Calculated properties

GaAuNb₄C₂ (P6̄m2) was studied in r²SCAN, where its DOS(EF) equals 0.36 per eV per atom. In₃Ir₂La₂ (C2/m) was studied in r²SCAN, where its DOS(EF) equals 0.55 per eV per atom. Within r²SCAN, Am4Pd3Au (Pmm2) is found to have a DOS(EF) of 0.61 per eV per atom. KHf2Te4 (C2/m) was studied in r2SCAN+rVV10, where its DOS(EF) equals 0.37 per eV per atom. Ni₄YGe₂ (P4₂/mnm) was studied in r²SCAN, where its DOS(EF) equals 0.82 per eV per atom. Within r2SCAN+rVV10, CsTl2Br4 (Cmcm) is found to have a DOS(EF) of 0.51 per eV per atom. Within r²SCAN, Ir₂RuSc₈ (C2/m) is found to have a DOS(EF) of 1.06 per eV per atom. Within r²SCAN, Cu₂Pt₆Rh (P4₂/mnm) is found to have a DOS(EF) of 1.05 per eV per atom.